Computed values

WNiRh2 (Pmmn) was studied in r2SCAN, where its ratio of absorption cross-section to particle volume for a small sphere suspended in water at wavelengths of 400 to 700 nm equals 6.4 μm²/μm³ and its ratio of absorption cross-section to particle volume for a small sphere suspended in water at wavelengths of 700 to 1350 nm equals 3.1 μm²/μm³.